First-principles data

With CCSD(T) with measured sublimation enthalpies, we obtain for the reaction MoBr4(g) + 2 H2(g) → Mo(s) + 4 HBr(g) a reaction enthalpy at 298 K of -0.17 eV. Calculations on the reaction RuCp2(g) + 20 H2O(g) → Ru(s) + 10 CO2(g) + 25 H2(g) with ωB97M-V with measured sublimation enthalpies (remark: this method missed its lab check) yield a reaction enthalpy at 298 K of 7.31 eV. With ωB97M(2) with measured sublimation enthalpies, we obtain for the reaction Rh(CH2CHCHCH2)Cp(g) + 1/4 CH3OH(g) → Rh(s) + CpH(g) + CH2CHCHCH2(g) + 1/4 CO(g) (remark: the same calculation in ωB97M-V missed its lab check) a reaction enthalpy at 298 K of 0.50 eV. Calculations on the Ir deposition reaction Ir(CH2CHCH2)3 (g) + 51/2 O3 (g) → Ir (s) + 9 CO2 (g) + 51/2 O2 (g) + 15/2 H2O (g) with ωB97M(2) with measured sublimation enthalpies (remark: the same calculation in ωB97M-V missed its lab check) yield a reaction enthalpy at 298 K of -103.55 eV.